Compound & Symmetry & System & Functional & Remark & ΔEf [eV per atom] \\
\hline
tetragonal Pt1 Se1 & P42/mmc & - & LDA & doubtful: it includes the strain energy of another functional's geometry & -0.2 \\
orthorhombic O6 Pb1 Sn2 Sr1 & Pmn21 & - & PBE & - & -1.8 \\
Cl6 Ge1 Zn1 & - & 2D sheet & PBEsol & - & -0.9 \\
tetragonal Hf1 O6 Sr2 Zr1 & P4/mmm & - & TPSS & doubtful: it includes the strain energy of another functional's geometry & -3.4 \\
SbBa3 & Fm-3m & - & MACE-MPA-0 (machine-learned potential) & - & -0.3 \\
hexagonal Mo1 Te4 W1 & P-6m2 & - & LDA & doubtful: it includes the strain energy of another functional's geometry & -0.2 \\
tetragonal Ba2 Hf1 O6 Zr1 & P4/mmm & - & r2SCAN & - & -3.7 \\
1T'-TaTe2 & C2/m & - & r2SCAN+rVV10 & doubtful: it includes the strain energy of another functional's geometry & -0.4 \\